When ordered AlP$_{0.25}$As$_{0.5}$Sb$_{0.25}$ in Pmm2 (under biaxial strain of +3% in the (001) plane) is calculated with DFT (r2SCAN), the E(ε) − E(0) is 14.29 meV per atom and the average of the two in-plane principal stresses (tension taken as positive) is 3.131 GPa. When the tantalum tungsten sulfide TaWS$_{4}$ in P$\bar{6}$m2 (under biaxial strain of -1% in the (0001) plane) is calculated with DFT (LDA), the D(E) averaged from about 0.2 eV below to about 0.2 eV above E$_{F}$ is 0.388 states/eV per atom. When Fe$_{3}$Co$_{2}$Ni intermetallic in Cmmm is calculated with revPBE, the net spin moment is 2.08 μ_B/atom. When the aluminum ruthenium iron oxide Al$_{2}$RuFeO$_{6}$ in C2/m is calculated with hybrid DFT (HSE06), the maximum spin magnetic moment on a single atom is 3.762 μB.